Relaxed structures from a DFT study of Al on Si's site at the Si core of the 90° Shockley partial in SiC (F-43m)

They can include metastable forms and reference structures, such as a clean host or a free molecule. Learned potentials proposed many of the starting structures, and made any amorphous part.

The defect in the dipole's cell (AlC288Si287, charge -1), relaxed in r2SCAN:
576
Lattice="15.0888 -15.1411 0.0158 16.9147 15.1411 -0.0209 0 0 12.3218" pbc="T T T"
Si 17.459 -12.286 0.013
C 12.054 -10.415 0.011
C 17.394 -10.398 0.009
Si 13.837 -9.779 0.01
C 8.442 -7.88 0.018
C 13.824 -7.886 0.007
Si 15.608 -7.254 0.006
C 15.645 -5.364 0.005
C 20.927 -5.38 0.005
Si 22.699 -4.786 0.021
Si 6.604 -4.689 0.013
Si 17.431 -4.733 0.003
C 22.753 -2.899 0.023
C 27.845 -2.916 0.007
C 6.528 -2.799 0.009
C 17.538 -2.845 0
Si 2.875 -2.195 0.013
Si 14.029 -2.194 0.002
C 2.614 -0.308 0.034
C 14.294 -0.315 0
Si 0.811 0.321 0.005
Si 6.059 0.362 0.021
C 16.276 2.211 -0.004
C 27.267 2.158 0.006
Si 18.074 2.842 -0.007
Si 29.043 2.83 -0.006
Si 12.805 2.899 -0.006
C 18.152 4.734 0
C 23.548 4.684 0.029
C 12.874 4.775 0.003
Si 25.351 5.334 0.005
Si 14.628 5.38 0.001
Si 19.947 5.355 0.004
C 9.338 7.245 -0.004
C 14.638 7.26 0.004
C 19.966 7.254 0.002
Si 11.103 7.851 0.019
Si 16.4 7.889 -0.001
Si 21.755 7.89 0.007
C 11.081 9.716 0.046
C 16.363 9.777 -0.004
C 21.731 9.791 -0.003
Si 12.826 10.355 0.005
Si 18.127 10.41 -0.007
C 18.03 12.299 -0.014
Si 14.47 12.907 -0.017
Al 10.936 0.485 0.114
Si 23.542 2.758 0.065
Si 24.522 -2.323 0.17
C 25.056 -0.499 0.606
Si 8.811 0.523 1.217
C 26.59 -0.493 1.316
C 13.051 -12.936 1.547
C 14.738 -10.408 1.549
C 20.03 -10.367 1.532
Si 16.507 -9.772 1.548
C 11.13 -7.887 1.548
C 16.491 -7.886 1.546
C 21.775 -7.88 1.538
Si 12.931 -7.254 1.548
Si 18.262 -7.251 1.544
Si 23.546 -7.293 1.549
C 12.967 -5.357 1.548
C 18.292 -5.369 1.543
C 7.55 -5.297 1.55
Si 20.066 -4.753 1.545
Si 9.369 -4.655 1.512
Si 14.77 -4.728 1.546
C 20.15 -2.868 1.539
C 14.879 -2.837 1.547
C 9.411 -2.733 1.458
Si 11.355 -2.152 1.536
Si 16.693 -2.203 1.538
C 22.172 -0.381 1.488
C 16.938 -0.317 1.524
Si 18.758 0.311 1.497
Si 30.173 0.312 1.512
C 3.259 2.228 1.535
C 13.642 2.216 1.536
C 18.959 2.2 1.527
C 8.424 2.343 1.484
Si 15.414 2.846 1.537
Si 20.792 2.805 1.533
Si 4.984 2.902 1.519
Si 10.193 2.935 1.504
C 15.494 4.736 1.541
C 20.845 4.71 1.542
C 26.243 4.667 1.54
C 10.213 4.8 1.542
Si 6.698 5.402 1.509
Si 11.984 5.377 1.54
Si 17.271 5.367 1.54
C 17.29 7.26 1.54
C 22.666 7.253 1.55
Si 13.745 7.872 1.545
Si 19.069 7.891 1.54
C 13.713 9.751 1.548
C 19.04 9.787 1.536
Si 15.461 10.395 1.536
Si 20.821 10.432 1.536
C 15.37 12.281 1.524
Si 17.109 12.93 1.524
C 16.886 14.821 1.52
Si 14.814 -12.297 1.551
Si 11.131 -9.802 1.553
Si 7.545 -7.227 1.56
C 23.541 -5.444 1.558
Si 25.291 -4.838 1.624
C 3.824 -2.813 1.557
Si 21.923 -2.272 1.553
Si 26.965 -2.329 1.555
Si 5.613 -2.142 1.57
C 11.788 -0.358 1.648
C 5.335 -0.256 1.617
Si 3.484 0.342 1.566
Si 13.482 0.314 1.559
Si 26.268 2.729 1.552
Si 22.652 5.331 1.567
C 11.987 7.245 1.555
C 25.263 -2.994 1.714
C 24.383 2.109 1.656
Si 23.919 0.233 1.869
C 9.074 -0.284 2.931
Si 8.601 -2.1 3.029
C 29.277 -0.336 3.011
Si 21.34 0.269 3.017
Si 27.401 0.265 2.964
Si 7.571 2.957 3.02
C 15.714 -12.928 3.09
Si 17.465 -12.288 3.094
C 12.05 -10.423 3.089
C 17.394 -10.403 3.088
Si 13.835 -9.784 3.088
Si 19.15 -9.762 3.082
C 8.441 -7.884 3.097
C 13.824 -7.891 3.086
C 19.131 -7.888 3.083
Si 15.608 -7.257 3.085
Si 20.895 -7.273 3.08
Si 10.236 -7.23 3.085
C 15.647 -5.368 3.083
C 20.903 -5.415 3.084
C 10.257 -5.307 3.074
Si 22.669 -4.845 3.091
Si 12.084 -4.712 3.093
Si 17.431 -4.735 3.082
Si 6.652 -4.635 3.095
C 22.676 -3.018 3.088
C 27.847 -2.903 3.102
C 12.169 -2.831 3.106
C 17.536 -2.848 3.078
C 6.641 -2.672 3.096
Si 2.867 -2.198 3.09
Si 14.019 -2.189 3.089
Si 19.324 -2.223 3.076
C 2.622 -0.307 3.089
C 14.31 -0.306 3.113
C 19.548 -0.335 3.054
Si 0.823 0.322 3.072
Si 10.862 0.327 3.072
Si 16.104 0.323 3.086
C 11.007 2.229 3.05
C 16.284 2.212 3.076
C 21.657 2.158 3.095
C 27.242 2.164 3.065
C 5.815 2.352 3.074
Si 12.78 2.846 3.067
Si 18.082 2.84 3.071
Si 29.032 2.819 3.061
C 12.843 4.733 3.081
C 18.158 4.735 3.077
C 23.545 4.682 3.129
C 7.574 4.812 3.05
Si 25.351 5.33 3.087
Si 9.341 5.4 3.071
Si 14.613 5.359 3.079
Si 19.954 5.358 3.082
C 14.627 7.244 3.084
C 9.335 7.257 3.083
C 19.976 7.264 3.08
Si 11.105 7.846 3.1
Si 16.393 7.881 3.08
Si 21.77 7.906 3.085
C 11.09 9.701 3.129
C 16.358 9.77 3.077
C 21.761 9.828 3.077
Si 12.825 10.357 3.094
Si 18.123 10.406 3.074
C 18.024 12.295 3.065
Si 14.464 12.916 3.056
Si 6.017 0.502 3.221
Si 23.531 2.758 3.185
Si 24.356 -2.347 3.267
C 23.845 -0.513 3.731
Si 8.099 0.508 4.271
C 22.305 -0.501 4.403
C 26.733 -0.38 4.548
C 13.037 -12.939 4.623
Si 14.808 -12.302 4.629
C 14.734 -10.412 4.629
C 20.027 -10.363 4.633
Si 11.149 -9.781 4.63
Si 16.504 -9.776 4.628
C 11.14 -7.876 4.624
C 16.489 -7.889 4.626
C 21.775 -7.876 4.623
Si 12.938 -7.253 4.627
Si 18.259 -7.255 4.623
Si 23.545 -7.282 4.637
Si 7.543 -7.23 4.638
C 12.976 -5.363 4.625
C 18.287 -5.376 4.623
C 23.543 -5.426 4.645
C 7.548 -5.301 4.635
Si 20.06 -4.766 4.622
Si 9.366 -4.662 4.626
Si 14.776 -4.731 4.623
C 20.136 -2.892 4.619
C 3.804 -2.832 4.626
C 14.889 -2.844 4.622
C 9.402 -2.739 4.625
Si 21.906 -2.327 4.61
Si 26.959 -2.272 4.632
Si 11.299 -2.155 4.649
Si 16.698 -2.204 4.62
Si 5.574 -2.145 4.631
C 16.947 -0.32 4.62
Si 3.418 0.334 4.649
Si 13.433 0.336 4.641
Si 18.743 0.314 4.602
Si 30.152 0.308 4.571
C 3.25 2.228 4.625
C 13.632 2.22 4.616
C 18.949 2.205 4.615
C 8.431 2.322 4.554
Si 15.417 2.844 4.613
Si 20.773 2.82 4.62
Si 26.338 2.808 4.638
Si 4.976 2.908 4.624
Si 10.191 2.894 4.588
C 15.491 4.734 4.619
C 20.838 4.721 4.627
C 26.278 4.711 4.622
C 10.212 4.766 4.606
Si 22.646 5.342 4.649
Si 6.697 5.404 4.597
Si 11.98 5.366 4.622
Si 17.27 5.363 4.618
C 11.985 7.235 4.637
C 17.287 7.255 4.619
C 22.663 7.259 4.631
Si 13.745 7.865 4.625
Si 19.067 7.886 4.62
C 13.715 9.741 4.627
C 19.035 9.78 4.614
Si 15.46 10.395 4.615
Si 20.814 10.422 4.615
C 15.368 12.286 4.602
Si 17.109 12.931 4.603
C 16.887 14.823 4.585
Si 25.299 -4.827 4.683
C 25.277 -2.974 4.739
C 5.159 -0.284 4.688
C 11.573 -0.271 4.693
C 24.556 2.142 4.741
Si 24.988 0.26 4.954
C 7.818 -0.283 5.982
Si 21.513 0.26 6.048
Si 8.321 -2.136 6.099
C 19.639 -0.337 6.101
C 29.36 -0.34 6.127
Si 16.094 0.321 6.149
Si 27.566 0.264 6.082
C 21.69 2.159 6.137
C 5.871 2.256 6.149
C 11.067 2.346 6.148
Si 7.587 2.934 6.106
C 7.575 4.792 6.13
Si 9.343 5.385 6.145
C 18.028 12.298 6.147
Si 14.47 12.907 6.144
C 15.706 -12.928 6.172
Si 17.457 -12.286 6.175
C 12.054 -10.416 6.172
C 17.393 -10.399 6.17
Si 13.837 -9.781 6.171
Si 19.147 -9.743 6.165
C 8.442 -7.881 6.179
C 13.825 -7.89 6.168
C 19.135 -7.869 6.164
Si 15.609 -7.256 6.167
Si 20.904 -7.253 6.162
Si 10.242 -7.239 6.166
C 15.647 -5.367 6.165
C 20.926 -5.379 6.167
C 10.273 -5.33 6.153
Si 22.698 -4.785 6.182
Si 6.601 -4.693 6.174
Si 12.094 -4.718 6.161
Si 17.433 -4.734 6.163
C 22.752 -2.898 6.184
C 27.844 -2.917 6.168
C 6.523 -2.804 6.17
C 12.2 -2.83 6.159
C 17.542 -2.846 6.16
Si 2.873 -2.195 6.174
Si 14.036 -2.198 6.16
Si 19.337 -2.22 6.152
C 2.612 -0.309 6.196
C 14.299 -0.316 6.159
Si 0.81 0.32 6.167
Si 6.048 0.36 6.185
C 16.277 2.211 6.156
C 27.267 2.158 6.167
Si 18.076 2.842 6.153
Si 23.542 2.758 6.226
Si 29.043 2.829 6.155
Si 12.82 2.894 6.156
C 18.152 4.733 6.16
C 23.548 4.684 6.19
C 12.864 4.764 6.164
Si 25.351 5.333 6.166
Si 14.626 5.375 6.162
Si 19.947 5.355 6.165
C 9.338 7.242 6.156
C 14.634 7.255 6.166
C 19.965 7.253 6.163
Si 11.102 7.85 6.179
Si 16.398 7.886 6.16
Si 21.755 7.889 6.168
C 11.08 9.715 6.207
C 16.362 9.774 6.157
C 21.73 9.79 6.158
Si 12.826 10.354 6.166
Si 18.126 10.409 6.154
Si 24.522 -2.323 6.331
Si 10.914 0.497 6.289
C 25.056 -0.499 6.767
Si 8.816 0.507 7.336
C 26.59 -0.493 7.477
C 9.412 -2.733 7.612
C 22.172 -0.38 7.65
C 8.447 2.322 7.63
C 13.051 -12.936 7.708
Si 14.814 -12.297 7.713
C 14.738 -10.409 7.711
C 20.028 -10.367 7.693
Si 11.131 -9.803 7.714
Si 16.506 -9.772 7.71
C 11.131 -7.888 7.709
C 16.491 -7.886 7.707
C 21.774 -7.88 7.698
Si 12.932 -7.258 7.708
Si 18.261 -7.251 7.706
Si 23.544 -7.291 7.708
Si 7.545 -7.228 7.721
C 12.971 -5.362 7.705
C 18.292 -5.369 7.704
C 23.54 -5.442 7.718
C 7.55 -5.296 7.71
Si 20.066 -4.752 7.706
Si 9.37 -4.658 7.671
Si 14.774 -4.731 7.705
C 20.15 -2.868 7.7
C 3.822 -2.813 7.718
C 14.884 -2.84 7.705
Si 21.924 -2.271 7.714
Si 26.964 -2.329 7.715
Si 11.346 -2.153 7.684
Si 16.698 -2.204 7.698
Si 5.61 -2.143 7.733
C 11.759 -0.302 7.729
C 16.944 -0.318 7.683
Si 3.48 0.342 7.729
Si 13.503 0.324 7.713
Si 18.762 0.311 7.657
Si 30.173 0.311 7.673
C 3.258 2.228 7.697
C 13.646 2.219 7.697
C 18.961 2.2 7.687
Si 26.268 2.729 7.713
Si 15.421 2.847 7.699
Si 20.793 2.805 7.693
Si 4.982 2.903 7.681
Si 10.201 2.945 7.684
C 15.494 4.737 7.702
C 20.846 4.711 7.703
C 26.243 4.667 7.701
C 10.217 4.797 7.696
Si 22.653 5.331 7.728
Si 6.696 5.402 7.67
Si 11.987 5.378 7.704
Si 17.272 5.367 7.701
C 11.987 7.244 7.716
C 17.289 7.259 7.701
C 22.667 7.254 7.711
Si 13.745 7.871 7.707
Si 19.069 7.891 7.701
C 13.712 9.75 7.709
C 19.039 9.787 7.697
Si 15.461 10.394 7.697
Si 20.82 10.432 7.697
C 15.369 12.28 7.685
Si 17.108 12.93 7.686
C 16.885 14.821 7.681
Si 25.29 -4.838 7.785
C 5.33 -0.256 7.781
C 24.383 2.109 7.818
C 25.262 -2.994 7.875
Si 23.919 0.233 8.03
C 9.098 -0.274 9.057
Si 27.401 0.265 9.125
C 17.394 -10.403 9.249
Si 13.835 -9.784 9.25
Si 19.15 -9.761 9.244
C 13.824 -7.891 9.248
C 19.131 -7.888 9.244
Si 15.608 -7.257 9.247
Si 20.895 -7.274 9.241
Si 10.237 -7.229 9.246
C 15.647 -5.368 9.245
C 20.903 -5.415 9.245
C 10.258 -5.305 9.233
Si 12.086 -4.71 9.242
Si 17.431 -4.735 9.244
C 22.676 -3.018 9.25
C 12.174 -2.826 9.243
C 17.536 -2.848 9.24
Si 14.026 -2.192 9.246
Si 19.324 -2.222 9.238
Si 8.61 -2.098 9.187
C 19.548 -0.334 9.216
C 29.277 -0.336 9.173
Si 0.822 0.322 9.233
Si 10.884 0.336 9.241
Si 16.106 0.321 9.241
Si 21.34 0.269 9.179
C 11.013 2.237 9.215
C 16.285 2.212 9.236
C 27.242 2.164 9.226
C 5.822 2.352 9.231
Si 12.786 2.85 9.237
Si 18.083 2.84 9.233
Si 29.032 2.819 9.222
Si 7.58 2.949 9.181
C 12.845 4.735 9.243
C 18.158 4.736 9.238
C 7.577 4.805 9.203
Si 25.351 5.33 9.248
Si 9.34 5.405 9.23
Si 14.615 5.36 9.243
Si 19.954 5.359 9.243
C 14.628 7.245 9.245
C 9.335 7.26 9.238
C 19.976 7.265 9.241
Si 16.394 7.881 9.241
Si 21.771 7.907 9.247
C 16.359 9.77 9.238
C 21.762 9.83 9.237
Si 18.123 10.407 9.235
C 18.024 12.296 9.226
Si 14.464 12.916 9.217
C 15.713 -12.928 9.251
Si 17.464 -12.287 9.255
C 12.05 -10.423 9.251
C 8.442 -7.883 9.258
Si 22.668 -4.845 9.252
Si 6.654 -4.633 9.256
C 27.847 -2.902 9.263
C 6.646 -2.668 9.255
Si 2.867 -2.197 9.252
C 2.62 -0.307 9.251
C 14.312 -0.31 9.26
C 21.657 2.158 9.257
Si 23.531 2.759 9.346
C 23.545 4.683 9.29
Si 11.105 7.847 9.262
C 11.09 9.701 9.289
Si 12.825 10.358 9.255
Si 24.356 -2.347 9.428
Si 6.02 0.501 9.382
C 23.845 -0.513 9.892
Si 8.119 0.515 10.421
C 22.305 -0.501 10.565
C 26.733 -0.38 10.709
Si 30.152 0.309 10.732
C 8.437 2.328 10.714
C 16.887 14.824 10.747
C 13.037 -12.939 10.784
Si 14.808 -12.302 10.79
C 14.734 -10.412 10.791
C 20.028 -10.363 10.792
Si 11.149 -9.78 10.791
Si 16.504 -9.775 10.79
C 11.14 -7.874 10.785
C 16.488 -7.889 10.788
C 21.776 -7.878 10.782
Si 18.259 -7.255 10.784
Si 23.546 -7.283 10.797
Si 7.544 -7.228 10.799
Si 12.936 -7.249 10.786
C 12.973 -5.357 10.782
C 18.287 -5.376 10.785
C 23.543 -5.426 10.805
C 7.551 -5.299 10.795
Si 20.06 -4.766 10.784
Si 25.3 -4.826 10.844
Si 9.369 -4.656 10.786
Si 14.774 -4.729 10.784
C 20.135 -2.892 10.781
C 3.807 -2.831 10.786
C 14.886 -2.842 10.783
C 9.41 -2.732 10.782
Si 21.906 -2.328 10.772
Si 26.959 -2.272 10.793
Si 16.695 -2.203 10.781
Si 5.579 -2.142 10.793
Si 11.317 -2.148 10.797
C 5.163 -0.282 10.846
C 11.629 -0.309 10.775
C 16.94 -0.318 10.78
Si 3.42 0.335 10.809
Si 13.429 0.327 10.795
Si 18.739 0.315 10.763
C 3.252 2.229 10.784
C 13.635 2.218 10.778
C 18.948 2.206 10.777
Si 15.414 2.843 10.777
Si 20.772 2.82 10.781
Si 26.338 2.808 10.799
Si 4.979 2.908 10.783
Si 10.2 2.911 10.762
C 15.493 4.735 10.781
C 20.839 4.721 10.788
C 26.278 4.712 10.783
C 10.208 4.784 10.757
Si 22.646 5.343 10.81
Si 6.7 5.401 10.756
Si 11.98 5.37 10.787
Si 17.271 5.364 10.779
C 11.986 7.239 10.797
C 17.289 7.256 10.78
C 22.664 7.261 10.792
Si 13.746 7.867 10.787
Si 19.068 7.887 10.781
C 13.715 9.743 10.788
C 19.036 9.781 10.775
Si 15.461 10.396 10.777
Si 20.816 10.424 10.776
C 15.368 12.287 10.763
Si 17.11 12.932 10.764
C 25.277 -2.973 10.9
C 24.556 2.143 10.902
Si 24.988 0.26 11.115
C 7.831 -0.278 12.132
Si 21.511 0.26 12.209
Si 27.567 0.264 12.243
C 15.708 -12.928 12.333
Si 19.149 -9.744 12.325
C 19.136 -7.869 12.325
Si 20.906 -7.255 12.323
Si 10.241 -7.236 12.327
C 10.272 -5.328 12.314
Si 12.092 -4.713 12.323
C 12.198 -2.83 12.319
Si 19.335 -2.22 12.313
Si 8.332 -2.126 12.263
C 19.635 -0.337 12.262
C 29.36 -0.339 12.288
Si 16.085 0.321 12.312
C 21.689 2.159 12.298
C 5.87 2.256 12.306
C 11.062 2.418 12.297
Si 7.587 2.935 12.271
C 7.576 4.794 12.289
Si 9.346 5.386 12.308
